crystal	symmetry	case	method	remark	result	measured
(001) tetragonal spinel copper chromite surface	-	Cr2O4 termination above Cu, from the bulk band edges	r2SCAN	-	ionization energy 5.29 eV	-
open-framework silicon (Si24)	-	(010) slab, half a layer of Si termination above Si and Si, from the bulk band edges	HSE06	-	ionization energy 4.80 eV	Si (Fd-3m): ionisation energy 5.2 eV
monoclinic zinc tungstate	-	Cr_{Zn} defect	r2SCAN with HSE06 band edges	further charges may be stable	transition level above valence band (+4/+3) 0.48 eV; transition level below conduction band (+4/+3) 3.90 eV; transition level above valence band (+3/+2) 0.86 eV; transition level below conduction band (+3/+2) 3.53 eV; transition level above valence band (+2/+1) 1.26 eV; transition level below conduction band (+2/+1) 3.13 eV	-
(010) Ba(PF6)F surface	P-1	F termination above F and Ba	r2SCAN	-	outer atoms move out from slab middle (F) 0.14 Å	-
AgCuCdSiSe4	I-4	Cr_{Cu} defect	HSE06	-	transition level above valence band (+1/0) 0.94 eV; transition level below conduction band (+1/0) 0.43 eV	-
(0001) TaNS surface	R-3m	S termination above Ta, from the bulk band edges	r2SCAN+rVV10	-	electron affinity 5.63 eV	-
zinc oxide	-	Ag_{Zn}-In_{Zn} pair	HSE06	-	net spin moment (charge +1) 1 μB; net spin moment (charge 0) 0 μB	-
(100) MgNbF6 surface	C2/m	half a layer of F termination above 2 F and MgNb, from the bulk band edges	HSE06	-	ionization energy 6.43 eV	-
Nb5Te4	I4/m	dilute solid solution of tantalum	r2SCAN	it replaces Nb	heat of solution at saturation 0.23 eV; change of volume 0.4 Å³ per solute atom	-
Na3As-type lithium phosphide	-	Mg_{Li} defect, 4f site at (1/3, 2/3, 0.58), at the chemical potential limit minimizing the defect formation energy	r2SCAN with HSE06 band edges	-	formation energy with Fermi level in mid gap -0.26 eV	-
(110) rock-salt yttrium arsenide surface	Fm-3m	YAs termination above YAs	r2SCAN	-	tensile surface stress averaged over directions 0.9 N/m	-
(211) Cu2MgO4 surface	I41/a	O termination above O and MgO and, on the other side, Cu termination above O	r2SCAN	-	mean surface energy 1.27 J/m²; mean tensile surface stress averaged over directions 2.1 N/m	-
α-CsCl	Pm-3m	(110) surface, ending in CsCl over CsCl, from the bulk band edges	r2SCAN+rVV10	-	ionization energy 6.06 eV	CsCl (Pm-3m): ionisation energy 7.71 eV (photoelectric threshold)
(103) CoPt2 surface	I4/mmm	CoPt2 termination above CoPt2	r2SCAN	-	work function 5.21 eV	-
Ba2LaNbO6	C2/m	V_{Nb}⁰ defect, Nb-rich growth conditions	r2SCAN	-	unrelaxed formation energy 18.59 eV; change of net moment 1 μB	-
Ba2TiSnO6	Fm-3m	V_{Ti} defect, defect formation energy minimized over growth conditions	r2SCAN with HSE06 band edges	-	formation energy with Fermi level in mid gap 3.30 eV	-